Calculated properties

Task: estimate the HSE06 on r2SCAN geometries result for an O atom (bonded to 2 In, 1 Ga and 1 Zn; 3.47 Å from the defect) at interstitial H (charge +1; as a hydroxyl; nearest metals Ga at 2.6 Å, In at 2.6 Å, Ga at 2.7 Å, In at 2.8 Å and In at 3.0 Å) in a-InGaZnO (In:Ga:Zn = 2:3:1) (remark: such values missed their lab check; a learned potential made the glass).
Answer: ¹⁷O QCC (C_Q) -2.68 MHz

Q: What does HSE06 on r2SCAN geometries give for an O atom (bonded to 1 In, 2 Ga and 1 Zn; 3.14 Å from the defect) at an O vacancy holding two H (charge +2; as one H on metal and a hydroxyl; the missing O was bonded to 2 In and 1 Zn; nearest metals In at 1.9 Å, Zn at 2.3 Å, In at 2.6 Å, Ga at 2.9 Å and Ga at 3.3 Å) in a-InGaZnO (In:Ga:Zn = 3:2:1) (remark: such values missed their lab check; a learned potential made the glass)?
A: The ¹⁷O QCC (C_Q) is -2.81 MHz.

Q: What does HSE06 on r2SCAN geometries give for an O atom (bonded to 2 In and 1 Zn; 3.18 Å from the defect) at an O vacancy holding one H (charge -1; as H on metal; the missing O was bonded to 1 In, 1 Ga and 1 Zn; nearest metals In at 1.8 Å, Zn at 1.9 Å, Ga at 2.1 Å, In at 2.7 Å and In at 3.5 Å) in amorphous InGaZnO4 (remark: such values missed their lab check; a learned potential made the glass; it may ionize in a larger cell; metals trap two of the electrons, and in HSE06 such forms are almost never as stable as charge +1)?
A: The ¹⁷O QCC (C_Q) is 4.23 MHz.

Task: estimate the HSE06 on r2SCAN geometries result for an O atom (bonded to 1 In and 3 Zn; 2.90 Å from the defect) at an O vacancy holding one H (charge -1; as H on metal; the missing O was bonded to 2 In and 2 Zn; nearest metals Zn at 1.9 Å, In at 1.9 Å, Zn at 2.3 Å, In at 2.6 Å and Zn at 3.7 Å) in a-InGaZnO (In:Ga:Zn = 2:1:3) (remark: such values missed their lab check; a learned potential made the glass; it may ionize in a larger cell; metals trap two of the electrons, and in HSE06 such forms are almost never as stable as charge +1).
Answer: ¹⁷O QCC (C_Q) -3.05 MHz

Task: estimate the r²SCAN result for an O atom (bonded to 2 Ga and 1 Zn; 3.69 Å from the defect) at interstitial H (charge -1; as H on metal; nearest metals Zn at 1.6 Å, Ga at 2.2 Å, Ga at 2.4 Å, Ga at 2.9 Å and Ga at 3.0 Å) in amorphous gallium-zinc oxide (1:1 Ga:Zn) (remark: such values missed their lab check; a learned potential made the glass; usually not the lowest form at this charge).
Answer: ¹⁷O QCC (C_Q) 5.08 MHz and η (EFG) 0.55

Task: estimate the LAK on r2SCAN geometries result for an O atom (bonded to 3 In and 1 Zn; 3.71 Å from the defect) at an O vacancy holding two H (charge +2; as one H on metal and a hydroxyl; the missing O was bonded to 4 In; nearest metals In at 2.0 Å, In at 2.2 Å, In at 2.3 Å, In at 2.5 Å and Ga at 3.5 Å) in a-InGaZnO (In:Ga:Zn = 3:1:2) (remark: such values missed their lab check; a learned potential made the glass; includes a lasting rearrangement of the glass).
Answer: ¹⁷O QCC (C_Q) -1.49 MHz

Task: estimate the r²SCAN result for an O atom (bonded to 4 In at 2.16 to 2.19 Å) in amorphous In-Ga-Zn oxide (In:Ga:Zn = 4:1:1) (defect-free, quenched sample 1) (remark: such values missed their lab check; a learned potential made the glass).
Answer: ¹⁷O QCC (C_Q) -0.78 MHz and η (EFG) 0.61

Q: What does HSE06 on r2SCAN geometries give for an O atom (bonded to 4 In; 3.05 Å from the defect) at an O vacancy holding two H (charge +2; as one H on metal and a hydroxyl; the missing O was bonded to 4 In; nearest metals In at 2.1 Å, In at 2.5 Å, In at 2.8 Å, In at 2.9 Å and In at 3.5 Å) in In$_2$O$_3$ (amorphous) (remark: such values missed their lab check; a learned potential made the glass)?
A: The ¹⁷O QCC (C_Q) is 1.70 MHz.

Q: What does r2SCAN with semicore states give for an O atom (bonded to 3 Ga at 1.85 to 2.16 Å) in Ga$_2$O$_3$ (amorphous) (melt-quench model no. 1, without defects) (remark: such values missed their lab check; a learned potential made the glass)?
A: The ¹⁷O QCC (C_Q) is -4.77 MHz.

Task: estimate the r²SCAN result for an O atom (bonded to 4 In; 2.94 Å from the defect) at an O vacancy (charge 0; the missing O was bonded to 2 In and 2 Zn; nearest metals In at 1.3 Å, In at 1.8 Å, Zn at 2.3 Å, Zn at 2.7 Å and Ga at 3.5 Å) in a-InGaZnO (In:Ga:Zn = 2:1:1) (remark: such values missed their lab check; a learned potential made the glass; includes a lasting rearrangement of the glass).
Answer: ¹⁷O QCC (C_Q) 2.19 MHz and η (EFG) 0.77

Q: What does HSE06 on r2SCAN geometries give for an O atom (bonded to 1 In and 3 Zn; 2.63 Å from the defect) at interstitial H (charge -1; as a hydroxyl; nearest metals Zn at 2.3 Å, Zn at 2.4 Å, Zn at 2.5 Å, Zn at 2.7 Å and Zn at 2.9 Å) in amorphous indium-zinc oxide (1:3 In:Zn) (remark: such values missed their lab check; a learned potential made the glass; it may ionize in a larger cell; metals trap two of the electrons, and in HSE06 such forms are almost never as stable as charge +1; includes a lasting rearrangement of the glass)?
A: The ¹⁷O QCC (C_Q) is 2.80 MHz.

Q: What does r2SCAN with semicore states give for an O atom (bonded to 2 In and 2 Zn at 1.87 to 2.49 Å) in a-InGaZnO (In:Ga:Zn = 5:1:3) (melt-quench model no. 2, without defects) (remark: such values missed their lab check; a learned potential made the glass)?
A: The ¹⁷O QCC (C_Q) is -2.22 MHz.

Q: What does LAK on r2SCAN geometries give for an O atom (bonded to 1 Ga and 3 Zn; to 1 Ga and 2 Zn without the defect; 3.37 Å from the defect) at an O vacancy holding one H (charge -1; as H on metal; the missing O was bonded to 1 Ga and 3 Zn; nearest metals Ga at 1.6 Å, Zn at 1.6 Å, Ga at 2.0 Å, Ga at 3.2 Å and Ga at 3.3 Å) in a-InGaZnO (In:Ga:Zn = 1:3:2) (remark: such values missed their lab check; a learned potential made the glass; it may ionize in a larger cell; metals trap two of the electrons, and in HSE06 such forms are almost never as stable as charge +1)?
A: The ¹⁷O QCC (C_Q) is -3.88 MHz.

Task: estimate the HSE06 on r2SCAN geometries result for an O atom (bonded to 1 In and 3 Zn; 3.21 Å from the defect) at an O vacancy (charge 0; the missing O was bonded to 4 Zn; nearest metals Zn at 1.4 Å, Zn at 1.7 Å, Zn at 2.1 Å, Zn at 2.5 Å and Zn at 3.6 Å) in amorphous In-Zn oxide (In:Zn = 1:5) (remark: such values missed their lab check; a learned potential made the glass).
Answer: ¹⁷O QCC (C_Q) 2.33 MHz

Task: estimate the r2SCAN with semicore states result for an O atom (bonded to 1 In and 3 Zn at 1.94 to 2.13 Å) in a-InGaZnO (In:Ga:Zn = 1:3:6) (melt-quench model no. 1, without defects) (remark: such values missed their lab check; a learned potential made the glass).
Answer: ¹⁷O QCC (C_Q) -1.92 MHz

Task: estimate the LAK on r2SCAN geometries result for an O atom (bonded to 4 In; 3.69 Å from the defect) at an O vacancy (charge +2; the missing O was bonded to 3 In; nearest metals In at 1.7 Å, In at 2.3 Å, In at 2.4 Å, In at 3.1 Å and In at 3.3 Å) in a-InGaZnO (In:Ga:Zn = 10:1:1) (remark: such values missed their lab check; a learned potential made the glass; includes a lasting rearrangement of the glass; the sign means little, as η is near 1).
Answer: ¹⁷O QCC (C_Q) 1.95 MHz